{"formula": "ZrFe2Al", "sg": "Immm", "xc": "OFR2", "mean density of states in a window of roughly ±0.4 eV centred on E_F [states/eV per atom]": 0.980, "spin polarisation of the electronic states near the Fermi level [%]": -55.62, "maximum local spin moment [μB]": 0.513}
{"formula": "Pd5AuCu2", "sg": "I4/mmm", "case": "Cd substituting for Cu, 25% Cd", "xc": "vdW-DF-cx", "mean density of states in a window of roughly ±0.4 eV centred on E_F [states/eV per atom]": 0.824}
{"formula": "Cr2GaC MAX phase", "sg": "P63/mmc", "case": "Zr substituting for Ga, 25% Zr", "xc": "OFR2", "mean density of states in a window of roughly ±0.4 eV centred on E_F [states/eV per atom]": 0.897}
{"formula": "Ba5V5O14", "sg": "P-3m1", "case": "Hf substituting for V (site 2 of 3), 1 in 5", "xc": "PBEsol+U", "mean density of states in a window of roughly ±0.4 eV centred on E_F [states/eV per atom]": 0.269, "spin polarisation of the electronic states near the Fermi level [%]": 95.12, "total spin magnetic moment of the cell [μB]": 6.003, "maximum local spin moment [μB]": 2.243}
{"formula": "211 MAX phase Ta2AlC", "case": "substitutional lead impurity at the aluminum site, 1 out of 8", "xc": "GGA-PBEsol", "mean density of states in a window of roughly ±0.4 eV centred on E_F [states/eV per atom]": 0.339}
{"formula": "Mn2FePt2Ni7", "sg": "Cmmm", "case": "neutral iron-on-platinum antisite defect, 24-atom host supercell", "xc": "GGA-PBEsol", "mean density of states in a window of roughly ±0.4 eV centred on E_F [states/eV per atom]": 0.947, "spin polarisation of the electronic states near the Fermi level [%]": -5.51, "total spin magnetic moment of the cell [μB]": 30.79, "maximum local spin moment [μB]": 3.335}
{"formula": "ZrNbCo4", "sg": "F-43m", "case": "neutral niobium vacancy, 24-atom host supercell", "xc": "r2SCAN meta-GGA", "mean density of states in a window of roughly ±0.4 eV centred on E_F [states/eV per atom]": 1.029, "spin polarisation of the electronic states near the Fermi level [%]": -22.14, "total spin magnetic moment of the cell [μB]": 19.02, "maximum local spin moment [μB]": 1.746}
{"formula": "tetragonal MoGe2", "case": "substitutional tantalum impurity at the germanium site, 1 out of 18", "xc": "mBEEF", "mean density of states in a window of roughly ±0.4 eV centred on E_F [states/eV per atom]": 0.263}
{"formula": "Ti4InN2S", "sg": "P-6m2", "case": "neutral sulfur vacancy, 32-atom host supercell", "xc": "HSE06 hybrid DFT", "mean density of states in a window of roughly ±0.4 eV centred on E_F [states/eV per atom]": 0.439}
{"formula": "Co3AsO8", "sg": "R-3m", "case": "Bi substituting for As, 1 in 4", "xc": "r2SCAN meta-GGA", "mean density of states in a window of roughly ±0.4 eV centred on E_F [states/eV per atom]": 0.449, "spin polarisation of the electronic states near the Fermi level [%]": -78.66, "total spin magnetic moment of the cell [μB]": 8, "maximum local spin moment [μB]": 0.516}
{"formula": "TiPt2Al", "sg": "P4/mmm", "case": "neutral Al vacancy, 32-atom cell", "xc": "GGA-PBEsol", "mean density of states in a window of roughly ±0.4 eV centred on E_F [states/eV per atom]": 0.628}
{"formula": "Ba3Cu4P4", "sg": "P-3m1", "case": "Sr substituting for Ba (site 2 of 2), 1 in 9", "xc": "HSE12s", "mean density of states in a window of roughly ±0.4 eV centred on E_F [states/eV per atom]": 0.327}
{"formula": "TiVMn2S8", "sg": "P-1", "xc": "r2SCAN meta-GGA", "mean density of states in a window of roughly ±0.4 eV centred on E_F [states/eV per atom]": 0.268, "spin polarisation of the electronic states near the Fermi level [%]": 71.51, "maximum local spin moment [μB]": 3.141}
{"formula": "YRhPdIn", "sg": "F-43m", "case": "Ir substituting for Rh, 1 in 8", "xc": "N12", "mean density of states in a window of roughly ±0.4 eV centred on E_F [states/eV per atom]": 0.609}
{"formula": "Hf2Cr3Si", "sg": "P63/mmc", "case": "substitutional yttrium impurity at the hafnium site, doped with 8.33% yttrium", "xc": "MN12-SX", "mean density of states in a window of roughly ±0.4 eV centred on E_F [states/eV per atom]": 0.631}
{"formula": "Zr2B", "sg": "R-3m", "case": "S substituting for B, 1 in 8", "xc": "GGA-PBEsol", "mean density of states in a window of roughly ±0.4 eV centred on E_F [states/eV per atom]": 0.723}